When a free-standing 2D crystal of ordered W₀.₇₅Mo₀.₂₅S₂ (uniaxial strain of -1% in the sheet plane, transverse to the shortest primitive vector) is calculated with GFN1-xTB (tight binding), the strain energy per atom is 0.994 meV atom⁻¹ and the uniaxial stress (tension positive) is -1.079 N/m.

When hexagonal Mg₂ZnO₃ (space group P6̄m2, No. 187) (uniaxial [11̄00] strain of +2.4%) is calculated with PBE, the strain energy per atom is 1.975 meV atom⁻¹ and the σ (uniaxial, tension positive) is 2.462 GPa.

When tetragonal ordered HgSe₀.₅Te₀.₅ (space group P4̄m2, No. 115) (uniaxial [001] strain of -3%) is calculated with MACE-MPA-0 (machine-learned potential), the strain energy per atom is 1.817 meV atom⁻¹ and the σ (uniaxial, tension positive) is -0.540 GPa.

When monoclinic In₅AlP₆ (space group Pm, No. 6) (ε_biax = +1% in the (001) plane, all other strains zero) is calculated with PBE, the strain energy per atom is 2.363 meV atom⁻¹ and the mean biaxial stress (tension positive) is 1.477 GPa.